## 4H-silicon carbide, antimony substituting for carbon, 4H polytype, C(h) site, neutral charge state, 1 unpaired electron, defect concentration 1×10²⁰ cm⁻³, directionally averaged
PBEsol (partly with r2SCAN force constants) + T-matrix and Boltzmann transport results
remark: the same calculation in r2SCAN missed its lab check; leaves out scattering by the defect's spin or reorientation; from a small supercell, whose images affect the defect strongly; sensitive to a small gap between the defect's levels
lattice contribution to thermal conductivity at 300 K including boundary scattering with Lb = 20 nm: 23.8 W m⁻¹ K⁻¹
lattice contribution to thermal conductivity at 300 K including boundary scattering with Lb = 100 nm: 49.1 W m⁻¹ K⁻¹
lattice contribution to thermal conductivity at 300 K including boundary scattering with Lb = 1000 nm: 76.3 W m⁻¹ K⁻¹